Calculated properties

When the reaction [C5H7O2]* + HfCp2Cl2 → Cl* + [C5H7O2]Hf(C5H5)2Cl* (HfCp2Cl2 = dichlorobis(cyclopentadienyl)hafnium) at a full inhibitor layer of acetylacetone (enol) (bound by Hacac → C5H7O2* + ½ H2; 2.7 per nm²) on clean Cu(111) (cell footprint 1.48 nm², gas pressure set to 10 Pa) is calculated with transition-state theory on rev-vdW-DF2//r2SCAN+rVV10 (remark: not checked against measurements; a higher saddle may lie on the way; a product has no bond to the surface, and might desorb; an unconfirmed saddle; the product can fall back, so it assumes a further step that takes 1 s; with estimated vibrations), the log10 of the net rate per site in s⁻¹ at 150 °C, ignoring competing reactions is -4.4, the log10 of the net rate per site in s⁻¹ at 250 °C, ignoring competing reactions is -3.8 and the log10 of the net rate per site in s⁻¹ at 350 °C, ignoring competing reactions is -3.7. When Si_db (back-bonded to two Si and one O) in the vicinity of the interface of HfO2/SiO2 on a Si(001) substrate (model no. 2) (0.5 Å into the Si from interface 1, the upper (001) face of Si against SiO2, total charge 0, reaction: Si• + H2 → Si-H + H) is calculated with RPBE + transition-state theory with a kT/h prefactor (remark: one path at one site in one model; the released atom ends up bonded, not free; the same calculation in HSE06 missed its lab check), the lg(k_f/s⁻¹), ZPE-corrected, at 125 °C is 3.6, the lg(k_f/s⁻¹), ZPE-corrected, at 400 °C is 7.6, the zero-point-corrected log10 of the reverse reaction rate in s⁻¹ at 125 °C is -4.1 and the zero-point-corrected log10 of the reverse reaction rate in s⁻¹ at 400 °C is 3.1. When the gas-phase EI fragmentation pathway Sc(OH)3 + e⁻ → [Sc(OH)2]⁺ + OH + 2e⁻ is calculated with r2SCAN-D4//ωB97X-D3(BJ) (remark: not checked against measurements), the 0 K thermochemical threshold energy is 11.22 eV. When one NO molecule on free-standing monolayer h-BN with a four-atom hole (one N and its three neighbours) whose 6 rim atoms are replaced by O is calculated with RPBE-D3(0) on r2SCAN+rVV10 geometries (remark: r2SCAN+rVV10 missed its lab check on the few such cases measured), the adsorption energy (in its physisorption well on the way in, negative if bound) is -0.148 eV and the adsorption energy (in its physisorption well on the way out, negative if bound) is -0.065 eV. We ran HSE06 on a nearest-neighbor Ti_Al–Li_Al pair in w-aluminum nitride (lowest-energy configuration for each charge state) (remark: not checked against measurements) and found that its formation energy change ΔE_form at the VBM for defect charge -2 and a -1.5% hydrostatic change in cell volume is 153 meV, its formation energy change ΔE_form at the VBM for defect charge -2 and a +1.5% hydrostatic change in cell volume is -161 meV, its formation enthalpy change of the defect in charge state -2 with -2% equibiaxial strain in the (001) plane, Fermi energy at the valence-band edge is 855 meV, its formation enthalpy change of the defect in charge state -2 with +2% equibiaxial strain in the (001) plane, Fermi energy at the valence-band edge is -952 meV, its formation enthalpy change of the defect in charge state -2 with uniaxial loading along [100] to -1% strain, preferred orientation, Fermi energy at the valence-band edge is 162 meV and its formation enthalpy change of the defect in charge state -2 with uniaxial loading along [100] to +1% strain, preferred orientation, Fermi energy at the valence-band edge is -174 meV. When the 180° (110) domain wall of tetragonal PbTiO3 is calculated with r2SCAN+rVV10, the mean Pb bond length in the bulk-like region of a domain is 2.644 Å, the mean Ti bond length in the bulk-like region of a domain is 1.929 Å, the l_av(Pb), domain wall is 2.838 Å, the l_av(Ti), domain wall is 1.928 Å, the mean Pb bond length at the transition state for domain-wall motion is 2.758 Å and the mean Ti bond length at the transition state for domain-wall motion is 1.954 Å. When slip by [100] on (001) in nickel disilicide (space group No. 225) (slip between atomic layers separated by 1.35 Å) is calculated with PBEsol on r2SCAN geometries (remark: not checked against measurements), the unstable stacking-fault energy, relaxed only along the normal is 1591 mJ/m². When gaseous RuHF2 (name: difluorohydridoruthenium) is calculated with ωB97X-D3(BJ), the Ru Hirshfeld charge is 0.65 e, the H Hirshfeld charge is -0.04 e, the Hirshfeld net atomic charge on each fluorine is -0.30 e, the integrated spin density on the Ru atom (Hirshfeld partitioning) is 2.61, the integrated spin density on the H atom (Hirshfeld partitioning) is -0.01 and the Hirshfeld atomic spin population of each F is 0.20. We ran HISS on oxygen vacancy with 2 incorporated fluorine atoms near the interface of amorphous HfO2 on amorphous InGa3Zn2O8 (5.8 Å into the a-HfO2 from interface 1) (remark: one site in one model; a lower structure may be missing; not checked against measurements) and found that its binding energy against dissociation into 2 free F atoms (positive = bound), at E_F = E_V of amorphous InGa3Zn2O8 is 2.46 eV, its E_b relative to 2 free F atoms (positive if bound), E_F at midgap of a-InGa3Zn2O8 is 6.27 eV and its passivation energy gain relative to 2 free F atoms (positive = bound), for the Fermi level at E_C in a-InGa3Zn2O8 is 10.08 eV. When polar orthorhombic ZrO2 (space group Pca2_1) with 9.38% of the cations replaced by Sc and 9.38% by V (0 GPa, Zr26Sc3V3O64 quasirandom supercell, single configuration) is calculated with LDA (remark: linear only in small fields), the direction-averaged clamped-strain static permittivity is 32.8, the static dielectric constant for E ∥ a (long axis), clamped cell is 27.4, the static dielectric constant along b at fixed strain is 32.4 and the polar-axis (c) static dielectric constant, strain-clamped is 38.5. When gaseous NiPr2 (name: diisopropylaminyl radical) is calculated with CCSD(T)//ωB97X-D3(BJ) (remark: not checked against measurements; spin-contaminated), the vertical ionization potential is 8.81 eV. We ran HSE06-D3(BJ)//r2SCAN+rVV10 on the reaction CH2CH(CH3)2* → H* + CH2C(CH3)2(g) (β-hydride elimination; the group's β H atom goes to the Si atom that bore the alkyl) at the two atoms of one dimer (Si-CH2CH(CH3)2 and Si-H) on otherwise H-covered Si(001)-2×1 (2.36 nm² cell) (remark: its k-points omit Γ, so the gap may be too wide) and found that its calculated E_gap (thin slab, incl. surface states, before reaction) is 2.41 eV, its pre-reaction HOMO level of the slab relative to E_vac is -5.51 eV, its position of the initial slab's lowest empty electronic state relative to E_vac is -3.10 eV, its calculated thin-slab E_g at the TS including surface states is 1.56 eV, its calculated E_LUMO − E_HOMO of the thin slab after the step (surface states counted, any volatile product removed) is 2.41 eV and its vacuum-aligned highest occupied eigenvalue of the slab in the final state without any gas-phase product is -5.63 eV.